## MgAg6Ga5 in C2/m
DFT-r2SCAN results
interband part of Im ε(ω) at a photon energy of 3 eV: 6.5
interband part of Im ε(ω) at a photon energy of 5 eV: 3.9

## Sc8RuAg2 in C2/m
DFT-r2SCAN results
interband part of Im ε(ω) at a photon energy of 3 eV: 12
interband part of Im ε(ω) at a photon energy of 5 eV: 4.8

## WFe5 in P4/mmm
DFT-r2SCAN results
interband part of Im ε(ω) at a photon energy of 0.5 eV: 83
interband part of Im ε(ω) at a photon energy of 0.75 eV: 52
interband part of Im ε(ω) at a photon energy of 1 eV: 41
interband part of Im ε(ω) at a photon energy of 1.25 eV: 35
interband part of Im ε(ω) at a photon energy of 1.5 eV: 31
interband part of Im ε(ω) at a photon energy of 2 eV: 23

## LaY2Ag4Sn4 in Immm
DFT-r2SCAN results
interband part of Im ε(ω) at a photon energy of 3 eV: 18
interband part of Im ε(ω) at a photon energy of 5 eV: 7.1

## Mn3SnC in Pm-3m
DFT-r2SCAN results
interband part of Im ε(ω) at a photon energy of 3 eV: 14
interband part of Im ε(ω) at a photon energy of 5 eV: 8.7

## V4CH3 in R-3m
DFT-r2SCAN results
interband part of Im ε(ω) at a photon energy of 0.5 eV: 82
interband part of Im ε(ω) at a photon energy of 0.75 eV: 66
interband part of Im ε(ω) at a photon energy of 1 eV: 57
interband part of Im ε(ω) at a photon energy of 1.25 eV: 43
interband part of Im ε(ω) at a photon energy of 1.5 eV: 33
interband part of Im ε(ω) at a photon energy of 2 eV: 22

## Pt6AuGa in P4/mmm
DFT-r2SCAN results
interband part of Im ε(ω) at a photon energy of 0.5 eV: 90
interband part of Im ε(ω) at a photon energy of 0.75 eV: 63
interband part of Im ε(ω) at a photon energy of 1 eV: 38
interband part of Im ε(ω) at a photon energy of 1.25 eV: 32
interband part of Im ε(ω) at a photon energy of 1.5 eV: 27
interband part of Im ε(ω) at a photon energy of 2 eV: 22

## RbAgHfTeSeS in P21/m
r²SCAN+rVV10 results
interband part of Im ε(ω) at a photon energy of 3 eV: 8.8
interband part of Im ε(ω) at a photon energy of 5 eV: 7.2

## BiIn2SbTe4 in P2/m
r²SCAN+rVV10 results
interband part of Im ε(ω) at a photon energy of 0.5 eV: 53
interband part of Im ε(ω) at a photon energy of 0.75 eV: 90
interband part of Im ε(ω) at a photon energy of 1 eV: 84
interband part of Im ε(ω) at a photon energy of 1.25 eV: 83
interband part of Im ε(ω) at a photon energy of 1.5 eV: 64
interband part of Im ε(ω) at a photon energy of 2 eV: 22

## SrPdPtGe2 in I-4m2
DFT-r2SCAN results
interband part of Im ε(ω) at a photon energy of 3 eV: 8.9
interband part of Im ε(ω) at a photon energy of 5 eV: 6.2

## Tb2MgPd2 in P4/mbm
DFT-r2SCAN results
interband part of Im ε(ω) at a photon energy of 3 eV: 12
interband part of Im ε(ω) at a photon energy of 5 eV: 5.2

## Hf4RhZn3 in P4/mmm
DFT-r2SCAN results
interband part of Im ε(ω) at a photon energy of 0.5 eV: 44
interband part of Im ε(ω) at a photon energy of 0.75 eV: 32
interband part of Im ε(ω) at a photon energy of 1 eV: 30
interband part of Im ε(ω) at a photon energy of 1.25 eV: 31
interband part of Im ε(ω) at a photon energy of 1.5 eV: 30
interband part of Im ε(ω) at a photon energy of 2 eV: 24

## Ca2Ir5Si4 in Fmmm
DFT-r2SCAN results
interband part of Im ε(ω) at a photon energy of 3 eV: 9.7
interband part of Im ε(ω) at a photon energy of 5 eV: 6.8

## Hf8Zn2C3N3 in P-3m1
DFT-r2SCAN results
interband part of Im ε(ω) at a photon energy of 3 eV: 10
interband part of Im ε(ω) at a photon energy of 5 eV: 6.3

## Ba3Pd4Bi4 in Immm
r²SCAN+rVV10 results
interband part of Im ε(ω) at a photon energy of 0.5 eV: 39
interband part of Im ε(ω) at a photon energy of 0.75 eV: 26
interband part of Im ε(ω) at a photon energy of 1 eV: 19
interband part of Im ε(ω) at a photon energy of 1.25 eV: 16
interband part of Im ε(ω) at a photon energy of 1.5 eV: 15
interband part of Im ε(ω) at a photon energy of 2 eV: 7.8

## CuP4 in P21/c
DFT-r2SCAN results
interband part of Im ε(ω) at a photon energy of 0.5 eV: 24
interband part of Im ε(ω) at a photon energy of 0.75 eV: 20
interband part of Im ε(ω) at a photon energy of 1 eV: 14
interband part of Im ε(ω) at a photon energy of 1.25 eV: 12
interband part of Im ε(ω) at a photon energy of 1.5 eV: 8.1
interband part of Im ε(ω) at a photon energy of 2 eV: 7.4

## La2NiPt3Sn4 in P-4m2
DFT-r2SCAN results
interband part of Im ε(ω) at a photon energy of 3 eV: 10
interband part of Im ε(ω) at a photon energy of 5 eV: 8.2

## Pt6CuAl in P4/mmm
DFT-r2SCAN results
interband part of Im ε(ω) at a photon energy of 0.5 eV: 65
interband part of Im ε(ω) at a photon energy of 0.75 eV: 47
interband part of Im ε(ω) at a photon energy of 1 eV: 45
interband part of Im ε(ω) at a photon energy of 1.25 eV: 30
interband part of Im ε(ω) at a photon energy of 1.5 eV: 29
interband part of Im ε(ω) at a photon energy of 2 eV: 25

## Ta4NbW5 in P4/mmm
DFT-r2SCAN results
interband part of Im ε(ω) at a photon energy of 0.5 eV: 22
interband part of Im ε(ω) at a photon energy of 0.75 eV: 20
interband part of Im ε(ω) at a photon energy of 1 eV: 21
interband part of Im ε(ω) at a photon energy of 1.25 eV: 21
interband part of Im ε(ω) at a photon energy of 1.5 eV: 22
interband part of Im ε(ω) at a photon energy of 2 eV: 15

## Sr4CaTa3O12 in Im-3m
DFT-r2SCAN results
interband part of Im ε(ω) at a photon energy of 3 eV: 0.01
interband part of Im ε(ω) at a photon energy of 5 eV: 1.7

## Ta12V in R-3m
DFT-r2SCAN results
interband part of Im ε(ω) at a photon energy of 3 eV: 19
interband part of Im ε(ω) at a photon energy of 5 eV: 10

## ScAgAu4 in C2/m
DFT-r2SCAN results
interband part of Im ε(ω) at a photon energy of 3 eV: 13
interband part of Im ε(ω) at a photon energy of 5 eV: 6.9

## Y4NiPt3 in Pmm2
DFT-r2SCAN results
interband part of Im ε(ω) at a photon energy of 3 eV: 11
interband part of Im ε(ω) at a photon energy of 5 eV: 7.2

## In5S7 in C2/m
DFT-r2SCAN results
interband part of Im ε(ω) at a photon energy of 3 eV: 3.7
interband part of Im ε(ω) at a photon energy of 5 eV: 9.5